DFT results

Al(111) + 14.5 N/nm² (adsorbed on the bare surface) (surface unit cell of 0.83 nm²) was studied in r²SCAN+rVV10 (remark: a rebuilt layer, which a real surface needn't reach; from a provisional projection), where its mean ICOHP of the intact back bonds to Al before the modification (surface Al bonded to 3 N of the added atoms) equals -2.03 eV and its mean ICOHP of the intact back bonds to Al after the modification (surface Al bonded to 3 N of the added atoms) equals -0.77 eV. Within PBE0-D3(BJ)/SMD//B3LYP-D4, the aqueous reaction H3PO4 + Si(OH)2(NHSiH3)(CH2SiH3) → SiH3(NH2) + Si(OH)2(CH2SiH3)(OP(O)(OH)2) (undissociated molecules at 1 mol/L in pure water, no explicit solvent) (remark: checked against only a few measurements) is found to have a Gibbs energy of reaction at 25 °C of -34.9 kJ/mol.